[ωB97M-V//ωB97X-D3(BJ)] the gas-phase dissociative electron attachment e⁻ + Cu(OEt) → Cu⁻ + OEt (remark: not checked against measurements; a structure keeps a stray imaginary mode): thermodynamic threshold (T = 0 K) = 1.39 eV
[harmonic transition-state theory on optB88-vdW//rev-vdW-DF2] the reaction CH3CH(CH3)N* → CH3C(CH3)N* + H* on Ni/Si-terminated NiSi(111) (remark: the same calculation in rev-vdW-DF2 missed its lab check on barriers): log₁₀ of the forward rate constant k_f (s⁻¹) at 200 °C = 8.3, log₁₀ of the forward rate constant k_f (s⁻¹) at 300 °C = 9.0, log₁₀ of the forward rate constant k_f (s⁻¹) at 400 °C = 9.6, log10 of the backward rate constant in site⁻¹ s⁻¹ at 300 °C and unit coverages = 8.1
[HSE06] an O vacancy near the interface of amorphous Al2O3 on amorphous SiO2, 2.1 Å into the amorphous Al2O3 from interface 2, at a site bonded to 3 Al (remark: one site in one model; includes a wider rearrangement of the stack; not converged with the cell's size; a lower structure may be missing; this method missed its lab check): effective correlation energy U for defect charge q = +1 = -1.23 eV
[rev-vdW-DF2//r²SCAN+rVV10] ZnEt2 adsorbed on amorphous HfO2 with 6.7 F per nm², coverage 0.84 per nm², intact (remark: not checked against measurements; one small patch, and a learned potential made the glass; the surface is metastable, as it has a lower form; a bond of the surface opens): ΔE_ads (negative means binding) = -0.76 eV
[PBEsol] anatase polymorph of TiO2 with 1 O-site vacancy and substitution of 2 Ti by Y per 24 formula units, lowest arrangement found, stress-free (remark: the same calculation in r2SCAN+rVV10 missed its lab check; the rutile cell can't hold a distortion that may lower it; these methods wrongly put other TiO2 phases below rutile): ΔE_tot w.r.t. the rutile-type phase = -65.9 meV per formula unit
[dielectric-dependent range-separated hybrid r²SCAN] Sb adsorbed on free-standing monolayer 1T-HfSe2 (remark: such values missed their lab check): trap level E_t − E_v (+/2+) = 0.60 eV, trap depth E_c − E_t (+/2+) = 1.46 eV, charge-state transition energy E(+2/+1) on the absolute vacuum scale = -5.90 eV, trap level E_t − E_v (0/+) = 1.15 eV, trap depth E_c − E_t (0/+) = 0.91 eV, charge-state transition energy E(+1/0) on the absolute vacuum scale = -5.34 eV
[PBEsol + Boltzmann transport with a constant mean free path] V-phase Sc2AlSi2, r2SCAN structure (remark: not checked against measurements): transverse orbital magnetoresistance Δρ/ρ at Bλ = 100 T nm (averaged over three axes) = 1.7 %, transverse orbital magnetoresistance Δρ/ρ at Bλ = 1000 T nm (averaged over three axes) = 30 %, longitudinal Lorentz-force magnetoresistance Δρ/ρ_0 (three-axis mean, B × mean free path = 100 T nm) = 0.97 %, longitudinal Lorentz-force magnetoresistance Δρ/ρ_0 (three-axis mean, B × mean free path = 1000 T nm) = 18 %
[r²SCAN+rVV10 with HSE06 band edges] romarchite (SnO), Ti atom occupying a Sn lattice site, with the pure elements as reservoirs (remark: an unsure finite-size correction; not checked against measurements): defect formation enthalpy with the Fermi energy at midgap = -2.11 eV, lowest-formation-energy charge state at midgap = 1 e
[PBE0-D3(BJ)//ωB97X-D3(BJ)] the gas-phase dissociation AlH(OEt) → Al(OEt) + H (remark: not checked against measurements): D_0 = 1.48 eV
[r²SCAN+rVV10] polar orthorhombic (Pca21) Hf0.5Zr0.5O2 with Gd on 6.25% of the cation sites and compensating vacancies on 1.56% of the O sites, (111) film at 0% biaxial strain, one quasi-random Hf15Zr15Gd2O63 cell, uniform polarization reversal through the tetragonal structure: mean distance moved by the anions relative to the cations = 0.537 angstrom, effective charge of an anion over its travel = -1.96 e
[scalar-relativistic ωB97M-V] an isolated pair of neutral Sc and In atoms, lowest electronic state found, head-on collision, by centre-of-mass energy (remark: not checked against measurements): distance of closest approach r_0 at E = 1000 eV = 0.603 angstrom, distance of closest approach r_0 at E = 3000 eV = 0.4131 angstrom
[r²SCAN] α-Al2O3, vacancy on the Al sublattice, net spin 3 μB at charge +2 and 2 μB at charge +1 (remark: the same atoms are lower as another defect; the spin is unsure; such barriers missed their lab check, and real ones can be far lower): ΔE_b for hole capture, q = +1 (classical, from potential energy curves along the configuration coordinate) = 0.16 eV
[PBEsol] HfSi2 (Cmcm), Si on Hf's site paired with one Hf vacancy (remark: the same calculation in r2SCAN missed its lab check on diffusion in compounds): effective energy of formation of the defect at 300 °C, stoichiometric crystal = 2.50 eV
[r²SCAN+rVV10//rev-vdW-DF2] reaction CuI* + Zn* → ZnI* + Cu* on Cu(111) (remark: this method puts whole depositions too far uphill): reaction energy at infinite separation of the adsorbed species = 0.27 eV
[ωB97M-V//ωB97X-D3(BJ)] gaseous CdI2, name: cadmium diiodide (remark: not checked against measurements): adiabatic IP = 9.44 eV, adiabatic electron affinity EA_ad = 1.61 eV
[HSE06] wurtzite AlN, complex of a vacancy on the Al sublattice and a Be atom occupying an Al lattice site, net spin 0 μB at charge -2 and 1 μB at charge -3 (remark: the spin is unsure; may be a broken-symmetry spin state; the pair isn't bound at some charges): trap level E_t − E_v (3-/2-) = 2.82 eV, trap depth E_c − E_t (3-/2-) = 2.78 eV